Computed values

1. GaNi₂Ti₂ (No. 65): vdW-DF3-opt2 electronic density of states near the Fermi level (within about 0.2 eV) 0.905 states/eV per atom